Computed values

Bi1 Ge1 Pt2 [Pbcm], (010) surface, 10.9 Å thick by HSE12 → N(E) within ~0.2 eV of EF 0.391 states/eV per atom
As6 Ga4 In3 P1 [R3m], neutral As vacancy defect (site 6 of 6), vs. pure elements, 42 atoms/cell by r2SCAN → formation energy 2.5 eV
Cd3 Mg3 Se5 Te1 [P3m1], I-for-Se substitution (site 5 of 5), 1 out of 20 by r2SCAN+D4 → substitution energy E_sub 1.8 eV
hexagonal titanium diboride, (10-11) surface, 6.1 Å thick by LDA (remark: doubtful: it includes the strain energy of another functional's geometry) → E_surf 3.7 J/m2
Mn4 N3 Zn1 [P6_3/mmc] by HSE06 → maximum local spin moment 3.212 Bohr magnetons
Pt3 Si2 Sr1 [P6_3/mmc] by r2SCAN → a 4.189 Å, lattice parameter c 14.66 Å
BaSrBiAt [R3m] by PBEsol (remark: without LO-TO splitting) → highest Γ-point phonon frequency 118 cm^-1
Mn3Fe3Co5Si5 [R3m] by PBEsol → N(E) within ~0.4 eV of EF 0.540 states/eV per atom, near-EF spin polarization 76.36 %, maximum local spin moment 2.746 Bohr magnetons
Ag3 F2 Se1 [Immm], (010) surface, 7.7 Å thick by TM (remark: doubtful: it includes the strain energy of another functional's geometry) → E_surf 0.5 J/m2
Al1 C2 V3 [P6_3/mmc], neutral interstitial H, vs. pure elements, 48 atoms/cell by r2SCAN → formation energy 0.5 eV
Mg2TiGa [P4/mmm], Mo substituting for Ti, 1 in 8 by r2SCAN → substitution energy E_sub 0.9 eV
C1 Ge6 Si7 [R3], neutral interstitial F, vs. pure elements, 28 atoms/cell by PBEsol → formation energy -1.8 eV
Fe6 Ga6 Y1 [Immm], neutral Fe vacancy defect (site 2 of 2), vs. pure elements, 26 atoms/cell by SOGGA (remark: doubtful: it includes the strain energy of another functional's geometry) → formation energy 2.1 eV
La2 Ni1 S1 [Cmcm] by r2SCAN → N(E) within ~0.2 eV of EF 0.688 states/eV per atom
Nb1 Pd6 Pt2 [C2/m], (001) surface, 11.8 Å thick by PET-OMAD-S (machine-learned potential) → E_surf 1.7 J/m2
Ba1 La1 Si2 [P2_1/m], Hf-for-Ba substitution, 1 out of 8 by r2SCAN+SOC → N(E) within ~0.4 eV of EF 0.632 states/eV per atom